ωB97M-V//ωB97X-D3(BJ) run on gas-phase negative-ion formation process MoO + e⁻ → O⁻ + Mo (remark: not checked against measurements) finished: thermochemical reaction threshold ΔE(0 K) = 3.70 eV
CCSD(T)//PBE0-D3(BJ) run on gas-phase reaction Ti(NEt2)(OMe)3 → TiH(OMe)3 + EtN=CHMe (remark: not checked against measurements) finished: reaction enthalpy at 298 K = 171.8 kJ/mol
r²SCAN ΔSCF on r²SCAN+rVV10 geometries run on HfO2(-111) (monoclinic, hydroxylated, 2.3 terminal OH nm⁻² + 2.3 bridging OH nm⁻²), surface Hf atom (bonded to 7 O; 1.9 Å below the adsorbate-free surface's top heavy atom) beside reacted ClF3 (split into ClF2 (on Hf) and F (on Hf)), surface coverage 0.76 nm⁻² (remark: its lab check passed, but had no case like this; other products may be lower; less sure for a transition metal in a compound) finished: Hf 4f7/2 binding energy shift relative to the substrate peak = 0.15 eV, initial-state Hf 4f7/2 chemical shift referenced to the substrate signal = 0.05 eV, final-state contribution to the Hf 4f7/2 core-level shift relative to the substrate peak = 0.10 eV
ωB97M-V/SMD//B3LYP-D4 with no outer waters run on monoanion [MoO(OH)4]⁻ in water solution, distorted square pyramidal, doublet finished: Wiberg bond index between molybdenum and the oxo oxygen = 1.70, Mo-OH bond order (Wiberg) = 0.65
PBE0-D3(BJ) run on gas-phase reaction InH2Br → InHBr + H finished: In-H bond length to the leaving ligand in the reactant = 1.708 Å, Wiberg-Mayer bond order to the leaving group (total) = 0.91, relaxed bond force constant k_relaxed for the bond that dissociates = 201 N/m, total Bader charge of the departing ligand in the reactant complex = -0.32 e, electronic dissociation energy with fragments kept at their geometries in the reactant = 290 kJ/mol
PBE0-D3(BJ)/SMD//B3LYP-D4 run on Si–O scission in SiO2 by F⁻(aq) with NH4⁺(aq) (cluster model: SiF3-OSi(OH)3), reactants plus 3 explicit H2O, preformed etchant complex conc. 1 M, associative mechanism (remark: this method missed its lab check; the change with temperature is unreliable) finished: log10 k (Eyring, per bond, k in s⁻¹, 80 °C, 1 M preassociated etchant) = 6.3
rev-vdW-DF2 run on reaction Ru(Me-amd)2* → Ru(Me-amd)* + Me-amd* on Al-terminated RuAl(100), Me-amd: N,N'-dimethylacetamidinate (remark: this method puts whole depositions too far uphill) finished: ΔEr (each adsorbed species calculated separately) = -0.01 eV
detailed balance with unit sticking on optB88-vdW//rev-vdW-DF2 run on H2 adsorbed on the Ru (10-11) facet (remark: the same calculation in rev-vdW-DF2 missed its lab check on binding energies; some starts fell apart, so it may be short-lived) finished: log₁₀ of the desorption rate coefficient in s⁻¹ at 200 °C = 9.6, log₁₀ of the desorption rate coefficient in s⁻¹ at 300 °C = 10.4, log₁₀ of the desorption rate coefficient in s⁻¹ at 400 °C = 10.9
r²SCAN + Kubo-Greenwood on PBEsol geometries run on NiSi [Pnma], randomly placed interstitial O atoms, 3.1 per 100 lattice sites, atoms at rest, averaged over directions (remark: not checked against measurements; a cell changed shape, which a film might not allow) finished: residual electrical resistivity = 53.0 μΩ cm, concentration-normalised residual resistivity of the defects = 17 μΩ cm per % of sites
DFT (r2SCAN) run on AlN (wurtzite), In content 33.3% of cation sites, (0001) layer biaxially strained by +1%, one quasi-random Al32In16N48 structure, one polar domain (remark: not checked against measurements) finished: elastic stiffness coefficient c11 (Voigt notation) = 312 GPa, elastic stiffness coefficient c12 (Voigt notation) = 115 GPa, elastic stiffness coefficient c13 (Voigt notation) = 100 GPa, elastic stiffness coefficient c33 (Voigt notation) = 309 GPa, elastic stiffness coefficient c44 (Voigt notation) = 92 GPa
TASK on r²SCAN geometries run on SiGe:P (F-43m, N_P = 2.2×10²⁰ cm⁻³, 0.926% of Ge sites), ordered alloy, periodically repeated neutral dopants, lattice constants fixed at the undoped r2SCAN values, no SOC (remark: the same calculation in HSE06 missed its lab check) finished: computed energy gap change of the dopant-free host with an equal number of excess electrons in a homogeneous neutralizing background = -0.008 eV, m*e,opt of the undoped host at matched carrier density with jellium compensation = 0.306 m0, bare plasma frequency ωp of the dopant-free host with equally many electrons in jellium = 0.989 eV
HSE06 ΔSCF on r²SCAN+rVV10 geometries run on β-Si3N4(0001) surface with 6.0 NH2 and 6.0 NH groups per nm², C atom (in C8H11O2Si; bonded to 3 H and O; one of 2 alike) of the adsorbed product of the step N-H* + SiPh(OMe)3 → N-SiPh(OMe)2* + MeOH, surface coverage 0.67 nm⁻² (remark: its lab check passed, but had no case like this; the product may have lower forms) finished: C 1s XPS binding energy referred to the vacuum level of the surface before adsorption and calibrated to a single measured peak = 290.71 eV
r²SCAN+rVV10//rev-vdW-DF2 run on reaction Mo(Cp)* → Mo* + (Cp)* on Mo(110) (remark: the same calculation in rev-vdW-DF2 missed its lab check) finished: forward barrier Ea,fwd, referenced to the adsorbed reactant = 0.18 eV
a collision-limit estimate on ωB97M(2)//PBE0-D3(BJ) with Lindemann falloff run on gas-phase reaction Rh(CH2CHCH2)(CO)2 → Rh(CH2CHCH2)(CO) + CO (remark: not checked against measurements) finished: log10 of the upper-bound rate coefficient in s⁻¹ (300 °C, 100 Pa N2 buffer gas) = 0.4
HSE06 on r²SCAN geometries run on InGaZnO4 in the amorphous phase, O atom (bonded to 1 In, 1 Ga and 1 Zn; to 1 Ga and 2 Zn without the defect; 3.00 Å from the defect) at an O vacancy holding one H (charge +1; as H on metal; the missing O was bonded to 1 Ga and 2 Zn; nearest metals Zn at 1.9 Å, Zn at 2.1 Å, Ga at 2.1 Å, Zn at 2.8 Å and In at 3.3 Å) (remark: such values missed their lab check; a learned potential made the glass; includes a lasting rearrangement of the glass) finished: NQCC C_Q for ¹⁷O = -3.74 MHz
r²SCAN-D4//ωB97X-D3(BJ) run on the gas-phase dissociation CuH(hfac) → CuH + hfac, hfac: hexafluoroacetylacetonato (remark: not checked against measurements) finished: BDE at 0 K = 3.13 eV
DFT (r2SCAN) run on InGaZnO4 (R3m) with Ta on 25% of the Zn sites (3.1×10²¹ cm⁻³), crystal with Ga and Zn in separate layers, periodic array of neutral dopants, at the undoped r2SCAN lattice, site symmetry m (remark: not checked against measurements; another form is close in energy, and other methods may prefer it) finished: average relative lattice constant change expected on relaxing the supercell = 1.459 %, relative c-axis expansion expected on cell optimization = 2.009 %, stress-free strain perpendicular to c = 1.184 %, linear lattice strain per unit dopant concentration = 4.76 Å3, computed band gap change due to dopant-induced lattice strain alone = -0.183 eV
r²SCAN+rVV10//rev-vdW-DF2 run on the reaction HCO* → CO* + H* on Ni-terminated δ-Ni2Si(100) (axes b < a < c) (remark: not checked against measurements) finished: ΔEr (each adsorbed species calculated separately) = -0.79 eV
B2GP-PLYP-D3(BJ)//ωB97X-D3(BJ) run on electron-attachment-induced OH loss from gas-phase IrO2(OH)2 giving IrO2(OH)⁻ (remark: not checked against measurements) finished: thermochemical reaction threshold ΔE(0 K) = -0.61 eV
DFT (r2SCAN) run on diamond (carbon), Ga on a lattice site, most stable configuration of each charge state finished: triply degenerate eigenvalue of the elastic dipole tensor (q = -1, EF = Ev, > 0 for dilatation of the crystal) = 30.8 eV
HSE06-D3(BJ)//r²SCAN+rVV10 run on α-cristobalite SiO2(101) with 4.9 single silanols per nm², etch step (*O)2SiF2 + MeOH(g) → (*O)SiF2(OCH3) + *OH (MeOH breaking the Si-O back bond; once the site has reacted with 1 HF), 1.63 nm² cell finished: computed thin-slab bandgap (before the etch step, surface states included) = 7.72 eV, vacuum-referenced highest occupied eigenvalue of the slab prior to the step = -9.16 eV, slab LUMO energy vs. vacuum before the reaction step = -1.44 eV, computed transition-state bandgap of the thin slab with surface states = 7.66 eV, computed Eg of the thin slab with adsorbed products, surface states included = 7.55 eV
DFT (LDA) run on Hf0.5Zr0.5O2 in the polar orthorhombic Pca2_1 structure with Y replacing 3.12% and Gd replacing 3.12% of the cations, charge-balanced by vacancies on 1.56% of the O sites, stress-free, single Hf15Zr15YGdO63 special quasirandom structure, collective polarization reversal through the Pbcm intermediate with oxygen crossing the cation planes (remark: not checked against measurements) finished: polarization reversal barrier = 143.8 meV per formula unit, ΔE between final and initial polarization states, E_final − E_initial, with dopants kept on their original sites = 2.9 meV per formula unit, Psp (half the switching charge along c) = 66.2 μC cm⁻²
hybrid DFT (HSE06) run on O interstitial in amorphous In-Ga-Zn-O (In:Ga:Zn = 5:1:3), at a site where it rests at charge 0 as a peroxide ion, with O bonded to Zn at 2.02 Å, Zn at 2.03 Å, In at 2.40 Å, and O bonded to In at 2.13 Å, In at 2.14 Å (remark: a learned potential made the glass; not checked against measurements, and a related check on crystals missed; a single hole may be bound too weakly; one site in one model; includes a lasting rearrangement of the glass) finished: (0/-1) charge transition level below the CBM = 0.31 eV, (-1/-2) charge transition level below the CBM = 1.13 eV, acceptor ionization energy (0/-1) = 1.74 eV, (-1/-2) charge transition level above the VBM = 0.92 eV
LC-ωPBE-D3(BJ)/SMD//B3LYP-D4 run on Si-Si bond cleavage by aqueous OH⁻ in the Si(OSiH3)3-SiH3 cluster model of silicon beneath its native oxide, 3 additional explicit H₂O, etchant at 1 mol L⁻¹, associative reaction path (remark: this method missed its lab check; in ωB97M-V/SMD it lies below a neighboring minimum, so is no barrier from that side) finished: ΔG(TS3, H transfer) vs. separated reactants at 25 °C = 2.0 kJ/mol